Crystal & Symmetry & Case & Functional & Result \\
\hline
ZrRe$_2$ & P6$_3$/mmc, No. 194 & (10$\bar{1}$0) slab, 13.7 Å film & PBE & surface formation energy 2.7 J m⁻² \\
Cs2LiGaH4F2 & C2/m & - & PBEsol & D$_{calc}$ 4.031 g/cm³; average nearest-neighbor distance 2.047 Å; unit cell dimension a 10.62 Å; lattice parameter b 6.020 Å; unit-cell edge length c 4.957 Å; lattice angle β of the conventional cell 90.87 ° \\